Computed values

Compound  System  Method  Result
the product complex of the gas-phase ligand exchange InF3 + Zn(C2H5)2 → In(C2H5)F2 + Zn(C2H5)F  singlet  ωB97X-D3(BJ)  In-F distance (bond that the reaction breaks) 2.11 Å; In-F Mayer bond order (bond that the reaction breaks) 0.35; Zn-C distance (bond that the reaction breaks) 4.71 Å; Zn-C Mayer bond order (bond that the reaction breaks) 0.00; In-C distance (bond that the reaction forms) 2.11 Å; In-C Mayer bond order (bond that the reaction forms) 1.06
encounter complex in the gas-phase protolytic reaction of InF₃ with CH₃OH yielding In(CH₃O)F₂ and HF  multiplicity = 1  ωB97X-D3(BJ)  In-F distance (bond that the reaction breaks) 1.95 Å; In-F Mayer bond order (bond that the reaction breaks) 0.82; H-O distance (bond that the reaction breaks) 0.97 Å; H-O Mayer bond order (bond that the reaction breaks) 0.94; In-O distance (bond that the reaction forms) 2.23 Å; In-O Mayer bond order (bond that the reaction forms) 0.34
first-order saddle point along the gas-phase silylation pathway from InF₃ + SiH₄ to In(SiH₃)F₂ + HF  on the singlet potential energy surface  ωB97X-D3(BJ)  In-F distance (breaking bond) 2.12 Å; In-F Mayer bond order (breaking bond) 0.46; H-Si distance (breaking bond) 1.82 Å; H-Si Mayer bond order (breaking bond) 0.43; In-Si distance (forming bond) 2.72 Å; In-Si Mayer bond order (forming bond) 0.54
gaseous InF2Br  name: bromodifluoroindium  ωB97X-D3(BJ)  In-F distance (center to ligand) 1.927 Å; In-Br distance 2.396 Å; Br-In-F angle 123 degrees; F-In-F angle 114 degrees
gaseous InFI2⁺  doublet, cation of: fluorodiiodoindium  ωB97X-D3(BJ)  In-F distance 1.883 Å; In-I distance (center to ligand) 2.627 Å; F-In-I angle 141 degrees; I-In-I angle 78 degrees
post-reaction complex of the abstraction InF₃ + H → InF₂ + HF in the gas phase  total electron spin 1/2  ωB97X-D3(BJ)  In-F distance (bond that the reaction breaks) 2.40 Å; In-F Mayer bond order (bond that the reaction breaks) 0.25; H-F distance (bond that the reaction forms) 0.99 Å; H-F Mayer bond order (bond that the reaction forms) 0.78
product-side complex along the gas-phase abstraction path from InF₃ + CH₃ to InF₂ + CH₃F  total electron spin 1/2  ωB97X-D3(BJ)  In-F distance (bond that the reaction breaks) 2.40 Å; In-F Mayer bond order (bond that the reaction breaks) 0.16; C-F distance (bond that the reaction forms) 1.43 Å; C-F Mayer bond order (bond that the reaction forms) 0.76
gaseous InF3(NCMe)  name: (acetonitrile)trifluoroindium  ωB97X-D3(BJ)  In-F distance (center to ligand) 1.945 Å; In-N distance 2.261 Å; F-In-F angle 118 degrees; F-In-N angle 99 degrees